rev-vdW-DF2//r2SCAN+rVV10 gives the etch step (*Si)2(*SiH)SiH + HCl(g) → (*Si)(*SiH)SiHCl + *SiH (HCl breaking the Si-Si back bond; biaxially strained by +2%) on Si(100)-(2×1):H with one H per dimer atom (supercell cross-section 1.23 nm²) (remark: not checked against measurements) a reactant adsorption energy (negative if bound) of -0.21 eV and an E(product) − E(separated reactants) of -0.28 eV.

ωB97M-V//r2SCAN+rVV10 with a CCSD(T) cluster correction gives the etch step (*O)3SiF + H2O(g) → (*O)2SiF(OH) + *OH (H2O breaking the Si-O back bond) on a-SiO2 with 4.1 OH/nm² (one Si at the site coordinated before the step to F at 1.58 Å and O at 1.60, 1.61 and 1.64 Å, 1.45 nm² simulation cell) (remark: not checked against measurements; one patch of a glass that a learned potential made; one site of one small amorphous model; the reference surface relaxed to a lower form; the surface is metastable, as it has a lower form) an adsorption energy before reaction (negative if bound) of -0.61 eV and an E(product) − E(separated reactants) of -1.26 eV.

r2SCAN+rVV10 predicts that the reaction O-SiMe3* + ZnEt2 → O-ZnEt* + SiMe3Et (inhibitor's displacement; following O-H* + SiMe3(NMe2) → O-SiMe3* + HNMe2; the grafted Si is bonded to one O of the surface) on OH-terminated α-Al2O3(0001) with a bridging-OH coverage of 15.3 per nm² (periodic surface cell, 1.37 nm²) (remark: not checked against measurements) has an adsorption energy before reaction (negative if bound) of -0.83 eV, an E_rxn (separated products vs. separated reactants) of -0.12 eV, a ΔE_rxn from the separated reactants to the separated products, at the most favourable site found of -0.40 eV, a reaction energy excluding product desorption (separated reactants to adsorbed products) of -0.67 eV and an energy of desorption of the gaseous product of 0.55 eV.

r2SCAN+rVV10 predicts that the reaction N-H* + ZrCp(NMe2)3 → N-Zr(C5H5)(NMe2)2* + HNMe2 (first ligand exchange) on β-Si3N4(0001) with 6.0 NH2 and 6.0 NH per nm² (1.50 nm² cell) (remark: not checked against measurements) has an adsorption energy before reaction (negative if bound) of -0.93 eV, an E_rxn (separated products vs. separated reactants) of -0.44 eV, a ΔE_rxn from the separated reactants to the separated products, at the most favourable site found of -0.53 eV and a reaction energy excluding product desorption (separated reactants to adsorbed products) of -0.13 eV.

HSE06-D3(BJ)//r2SCAN+rVV10 gives the reaction O-H* + HfCl4 → O-HfCl3* + HCl (first ligand exchange) on anatase TiO2(001) ALD starting surface with 4.7 terminal hydroxyls (OH) per nm² (periodic surface cell, 1.28 nm²) (remark: not checked against measurements) an adsorption energy before reaction (negative if bound) of -1.55 eV, an E_rxn (separated products vs. separated reactants) of -0.91 eV, a reaction energy excluding product desorption (separated reactants to adsorbed products) of -1.28 eV and an energy of desorption of the gaseous product of 0.37 eV.

rev-vdW-DF2//r2SCAN+rVV10 gives the reaction Si2H6(g) + Cl* → SiH3* + SiH3Cl(g) (exchange with a surface group; the two bonds swap partners) at a surface Ge atom next to Si on Si(001)-(2×1)-Cl surface (periodic surface cell, 2.36 nm²) (remark: not checked against measurements) an adsorption energy before reaction (negative if bound) of -0.23 eV, an E_rxn (separated products vs. separated reactants) of -0.66 eV and a reaction energy excluding product desorption (separated reactants to adsorbed products) of -0.48 eV.

r2SCAN+rVV10 predicts that the reaction O-ZnEt* + OH → O-Zn(OH)* + Et (ligand's substitution by a radical; following O-H* + ZnEt2 → O-ZnEt* + C2H6; the grafted Zn is bonded to one O and one OH of the surface) on hydroxylated (0001) surface of wurtzite-type ZnO, bearing 5.6 bridging OH groups per square nanometre (periodic surface cell, 1.08 nm²) (remark: not checked against measurements; the polar slab has an unscreened field; the surface has already gained unpaired spins) has an adsorption energy before reaction (negative if bound) of -2.44 eV.

HSE06-D3(BJ)//r2SCAN+rVV10 predicts that the reaction C2H2(g) → C2H2* (addition to dangling bonds; one C atom bonds to each site) at the two atoms of one dimer (bare Ge and bare Ge) on clean Ge(001)-(2×1) (periodic surface cell, 2.56 nm²) (remark: not checked against measurements) has an adsorption energy before reaction (negative if bound) of -0.56 eV and an energy of the product relative to the separated reactants of -2.05 eV.

r2SCAN+rVV10 gives the ligand transfer F* + GaCl3 → Cl* + GaFCl2, which hands Cl to a top Hf atom (originally bonded to 5 F and 3 O) on fluorinated m-HfO2(-111), F areal density 18.3 × 10¹⁴ cm⁻² (1.31 nm^2 surface supercell) (remark: not checked against measurements; the starting site has a lower form; the surface is metastable, as it has a lower form) an adsorption energy before reaction (negative if bound) of -1.00 eV.